Simulation summary

| Formula | Symmetry | System | Functional | Remark | Result |
|---|---|---|---|---|---|
| ScZrVMn | Pmmm | +4.5% shear strain between [100] and [010] | PW91 | not the ground state | mean density of states in a window of roughly ±0.2 eV centred on EF 1.308 states/eV per atom; mean magnitude of the group velocity on the Fermi surface 2.463 10⁵ m/s; spin polarization ratio near the Fermi energy -35.44 %; largest on-site spin moment 1.859 Bohr magnetons |
| InGaNSb | P3m1, no. 156 | under biaxial strain of +1% in the (0001) plane | r2SCAN | doubtful | mean magnitude of the group velocity on the Fermi surface 4.314 10⁵ m/s |
| AgNO2 | Imm2, no. 44 | under uniaxial strain of +1.2% in the [100] direction | PET-MAD-S 1.6+D3(BJ) (machine-learned potential) | without LO-TO splitting | maximum zone-center phonon frequency (no LO-TO splitting) 1292 cm^-1 |
| ordered Mg0.25Zn0.75O | Cm, no. 8 | under uniaxial strain of +2% in the [001] direction | SevenNet-0 (machine-learned potential) | - | strain energy per atom 1.748 meV per atom; uniaxial stress (+ tensile, − compressive) 2.306 GPa |
| BaZnOS | Cmcm, no. 63 | - | HSE06 | - | computed minimum direct energy gap 3.693 eV |
| Ge4SSe2Te | Pm, no. 6 | applied [100]–[010] shear of +2.25% | rSCAN | - | computed energy gap 0.71 eV |
| NaCaHfNbO6 | F-43m | - | PBEsol | doubtful | directionally averaged hole effective mass (harmonic mean) 1.451 m0 |
| PtNi3Al4 | R3, no. 146 | - | PBE | doubtful: it includes the strain energy of another functional's geometry | formation enthalpy -0.71 eV/atom |